Calculated properties

- B2 MnNi (Pm-3m), (210) surface: r2SCAN meta-GGA surface energy γ 2.21 J m⁻²
- trigonal Hf-Ru-Ga compound HfRu3Ga2 (P-3m1), (11-20) face: r2SCAN meta-GGA surface energy γ 2.18 J m⁻²
- DyPt2In (P63/mmc), (11-20) surface: DFT (PBEsol) surface energy γ 1.38 J m⁻²
- Mn2Fe5Al (P4/mmm), (001) surface: r2SCAN meta-GGA surface energy γ 2.32 J m⁻²
- B2 NiGa (Pm-3m), (211) surface, no spin: DFT-LDA surface energy γ 1.57 J m⁻²
- tetragonal diplatinum silicide, (213) face: r²SCAN+rVV10 surface energy γ 1.84 J m⁻²
- Ti2VC2 (C2/m), (101) surface: r2SCAN meta-GGA surface energy γ 2.27 J m⁻²
- monoclinic palladium sulfide (Pd5S2) (C2/c), (310) face: r2SCAN meta-GGA (remark: perhaps lowered by a distortion) surface energy γ 0.71 J m⁻²
- L21 Co2MnGe, (110) face: RPBE surface energy γ 1.71 J m⁻²
- ScAgSn (P-62m), (10-10) surface: r2SCAN meta-GGA surface energy γ 1.25 J m⁻²
- fcc lanthanum metal (Fm-3m), (331) face: r²SCAN+rVV10 surface energy γ 0.94 J m⁻²
- monoclinic iron cobalt silicide (Fe8Co2Si) (C2/m), (40-3) face: r2SCAN meta-GGA surface energy γ 2.45 J m⁻²
- monoclinic Au-In-Al compound Au2InAl (P2_1/m), (001) face: r2SCAN meta-GGA surface energy γ 0.65 J m⁻²
- MnFe4Ga (P3m1), (10-13) surface: r2SCAN meta-GGA surface energy γ 2.09 J m⁻²
- monoclinic platinum boride (Pt5B2) (C2/c), (100) face: r²SCAN+rVV10 surface energy γ 1.75 J m⁻²
- CsCl-type PdAl, (110) face: r2SCAN meta-GGA surface energy γ 1.33 J m⁻²
- Cu8In7SbSe8S8 (C2), (22-1) surface: r2SCAN meta-GGA surface energy γ 0.36 J m⁻²
- monoclinic lead tin niobium telluride (Pb7Sn8NbTe16) (Cm), (011) face: r²SCAN+rVV10 surface energy γ 0.43 J m⁻²
- monoclinic Ti3O4F (C2/m), (111) face: r2SCAN meta-GGA surface energy γ 0.85 J m⁻²
- orthorhombic barium germanide (Ba3Ge5) (Cmcm), (110) face: r2SCAN meta-GGA surface energy γ 0.56 J m⁻²
- monoclinic Zr8O2N3 (C2/m), (100) face: r2SCAN meta-GGA surface energy γ 1.83 J m⁻²
- cubic Zr-Pd-Al compound Zr6Pd7Al16 (Fm-3m), (110) face: DFT (PBEsol) surface energy γ 1.79 J m⁻²
- hexagonal Mo-Ga compound MoGa2 (P6_222), (20-21) face: r2SCAN meta-GGA (remark: perhaps lowered by a distortion) surface energy γ 1.38 J m⁻²
- beta′-CuZn, (111) face: r²SCAN+rVV10 surface energy γ 1.81 J m⁻²